{"formula": "PuBi2YO8", "sg": "C2/m", "xc": "r²SCAN", "effective mass of electrons at an angle of 17° to the normal of the (100) plane [m_0]": 29, "conduction-band effective mass along b [m_0]": 32}
{"formula": "In2SnBr6", "sg": "R3", "xc": "r²SCAN+rVV10", "me* in the ab plane [m_0]": 1.0, "electron mass parallel to the c-axis [m_0]": 0.50}
{"formula": "CsEuBrCl2", "sg": "P4/mbm", "xc": "r²SCAN+rVV10", "me* in the ab plane [m_0]": 0.83, "electron mass parallel to the c-axis [m_0]": 0.44}
{"formula": "MoYSr2O6 double perovskite", "xc": "r²SCAN+U", "conduction-band effective mass along b [m_0]": 0.69, "electron effective mass me* along the a direction [m_0]": 0.77, "conduction-band effective mass normal to the (001) plane [m_0]": 9.6}
{"formula": "C12H18CuN4O4", "sg": "P2_1", "xc": "r²SCAN+rVV10", "electron effective mass me* along the a direction [m_0]": 36}
{"formula": "LiFeP3O9", "sg": "P212121", "xc": "r²SCAN+U", "conduction-band effective mass along b [m_0]": 28}
{"formula": "SrP2O6", "sg": "P2_1/c", "xc": "r²SCAN", "electron effective mass me* along the a direction [m_0]": 0.52, "conduction-band effective mass along b [m_0]": 0.53, "conduction-band effective mass normal to the (001) plane [m_0]": 0.55}
{"formula": "Rb2Na4Co2O5", "sg": "P42/mnm", "xc": "r²SCAN+U", "me* in the ab plane [m_0]": 0.66, "electron mass parallel to the c-axis [m_0]": 0.65}
{"formula": "Th2TlRb3S6", "sg": "C2/m", "xc": "r²SCAN+rVV10", "conduction-band effective mass along b [m_0]": 0.62, "electron mass parallel to the c-axis [m_0]": 0.70, "me* (⊥ bc) [m_0]": 44}
{"formula": "C6H18Cl2N18O4Zn", "sg": "P3", "xc": "r²SCAN+rVV10", "me* in the ab plane [m_0]": 6.3, "electron mass parallel to the c-axis [m_0]": 10}
{"formula": "CuAg4Cl5", "sg": "R3m", "xc": "r²SCAN+rVV10", "me* in the ab plane [m_0]": 0.38, "electron mass parallel to the c-axis [m_0]": 0.23}
{"formula": "Au2KRbF8", "sg": "I-4", "xc": "r²SCAN", "me* in the ab plane [m_0]": 6.4}